Computed values

## loss of one F atom from adsorbed MoOF3 to the Mo(110) surface, leaving MoOF2* and F*
harmonic transition-state theory on RPBE//rev-vdW-DF2 results
log10 of the forward rate constant in s⁻¹ at 200 °C: 5.9
log10 of the forward rate constant in s⁻¹ at 300 °C: 7.0
log10 of the forward rate constant in s⁻¹ at 400 °C: 7.9
300 °C reverse rate constant per site at unit coverages, log10(k/s⁻¹): 6.4

## gas-phase dissociative ionization e⁻ + BMe2F → BMe2⁺ + F + 2 e⁻
r2SCAN-D4//ωB97X-D3(BJ) results
remark: not checked against measurements
0 K thermochemical threshold energy: 13.23 eV

## amorphous phase of In-Ga-Zn-O with 2:1:1 cation stoichiometry, O atom (of a hydroxyl; neighbours Ga at 1.87 Å (which has 4 O), Ga at 1.94 Å (6 O); H at 1.007 Å; 1.01 Å from the defect) at interstitial H (charge +1; as a hydroxyl; nearest metals Ga at 2.3 Å, In at 2.4 Å, Ga at 2.5 Å, Ga at 2.8 Å and In at 3.0 Å)
r2SCAN with a full core hole results
remark: such values missed their lab check; a learned potential made the glass
shift in the O K-edge absorption threshold with respect to the same atom without the defect: 1.76 eV
O K-edge XAS centroid shift vs. the same atom in the defect-free structure: 1.07 eV

## zinc-blende BN, yttrium on the boron site
r2SCAN results
shortest Y–N separation, defect charge +1: 1.95 Å
distance of the Y atom from the lattice site, charge +1: 0.14 Å

## pseudomorphic Ti overlayer on V(100)
PBEsol results
remark: the same calculation in r2SCAN+rVV10 missed its lab check on wetting
ΔE per atom for adding monolayer 1 from unstrained bulk metal (< 0 for wetting): -0.51 eV
energy change per atom on transferring metal from its unstrained bulk to monolayer 2: 0.22 eV
energy change per atom on transferring metal from its unstrained bulk to monolayer 3: 0.04 eV
areal energy cost of depositing the first monolayer from the bulk metal (negative if favorable): -0.93 J m-2
E_b per atom at 1 ML vs. free atoms (positive = bound): 6.33 eV
energy cost per atom of placing the first monolayer in the second layer, with the substrate's top layer above it: 0.89 eV

## ordered Hf0.5Zr0.5O2 in Pc, carbon–carbon complex (C(O)–C(O)), polar orthorhombic phase, Hf and Zr in alternate (001) planes, charge -2, at a 4-fold site of O and a 3-fold site of O, C1 symmetry, local vibrational mode: the 2nd highest of 2, an asymmetric Hf-C-Zr stretch
r2SCAN results
remark: may lie within the host's longitudinal optical band
KE(C)/KE(mode) for one of the defect's two C atoms: 0.72
fractional contribution to the mode kinetic energy from an O atom in the neighbourhood of the defect: 0.06
fraction of the mode's kinetic energy on the other of the two defect C atoms: 0.03

## non-crystalline HfO2 with 6.7 surface OH groups per square nanometer, reaction Hf(NEtMe)4 → HfC12H32N4(H)* (in which the surface's O-H bond parts, with what it took from the surface in brackets; Hf(NEtMe)4 = tetrakis(ethylmethylamido)hafnium) at a full inhibitor layer of aniline (bound by aniline + OH* → C6H6N* + H2O; 4.2 per nm²), less one molecule per cell,, at a gas pressure of 10 Pa, in a 1.19 nm² simulation cell
transition-state theory on optB88-vdW//r2SCAN+rVV10 results
remark: not checked against measurements; one patch of a glass that a learned potential made; with estimated vibrations
log10(k_−1/s⁻¹) for the reverse step at 250 °C: 9.9

## clean Rh(111), reaction AlMe2* → AlMe* + Me* (further dissociation; following AlMe3 → AlMe2* + Me*; the grafted Al is bonded to three Rh of the surface), A = 0.99 nm² per surface cell
rev-vdW-DF2//r2SCAN+rVV10 results
remark: not checked against measurements; its electronic state is in doubt; r2SCAN+rVV10's magnetism here may be an artefact
E_rxn: -0.03 eV
energy of reaction to the product, lowest-energy site found: -0.31 eV

## gas-phase dissociation Co(SiCl3)⁺ (rearranged) → Co⁺ + SiCl3
ωB97M-V//ωB97X-D3(BJ) results
remark: not checked against measurements; a ground state's spin is unsure
dissociation energy D_0: 2.11 eV

## an adlayer of NH2 on Co/Si-terminated CoSi2(110), 1.21 nm² cell
RPBE//rev-vdW-DF2 results
remark: not checked against measurements
mean reaction energy per adsorbate for forming the adlayer from NH3(g) and H2(g), at 0.8 nm⁻²: -0.58 eV
mean reaction energy per adsorbate for forming the adlayer from NH3(g) and H2(g), at 3.3 nm⁻²: -0.44 eV
mean reaction energy per adsorbate for forming the adlayer from NH3(g) and H2(g), at 4.9 nm⁻²: -0.39 eV
mean reaction energy per adsorbate for forming the adlayer from NH3(g) and H2(g), at 6.6 nm⁻²: -0.25 eV
mean reaction energy per adsorbate for forming the adlayer from NH3(g) and H2(g), at 8.2 nm⁻²: -0.13 eV
mean reaction energy per adsorbate for forming the adlayer from NH3(g) and H2(g), at 9.9 nm⁻²: -0.02 eV

## gas-phase reaction Pt(acac)2 → Pt(acac)(CH3) + CH3C(O)CHCO, acac: acetylacetonate
transition-state theory on ωB97M(2)//PBE0-D3(BJ) with Lindemann falloff results
remark: the same calculation in ωB97M-V missed its lab check on main-group rates; the saddle lies below the separated products; a bond opens before this saddle, over an unknown barrier
common logarithm of an upper bound to k in s⁻¹ at 300 °C, N2 bath gas at 100 Pa: -6.3

## amorphous phase of In-Ga-Zn-O with 2:2:1 cation stoichiometry, O atom (of a hydroxyl; neighbours Ga at 1.96 Å (which has 5 O), In at 2.37 Å (5 O), In at 2.40 Å (6 O); H at 0.976 Å; 0.98 Å from the defect) at interstitial H (charge +1; as a hydroxyl; nearest metals Ga at 2.4 Å, In at 2.6 Å, In at 2.7 Å, In at 3.0 Å and Ga at 3.3 Å), 1 eV smearing, energy calibration from the experimental ZnO peak position
r2SCAN with half a core hole results
remark: not checked against measurements; a learned potential made the glass; includes a lasting rearrangement of the glass
σ_peak (O K-edge absorption, 1st of 5 peaks): 1.07 Mb
O K-edge absorption cross section at the 2nd of 5 peaks: 1.18 Mb
σ_peak (O K-edge XAS, peak 3 of 5): 0.88 Mb
σ_peak (O K-edge, peak 4 of 5): 0.73 Mb
σ_peak (O K-edge, peak 5 of 5): 0.59 Mb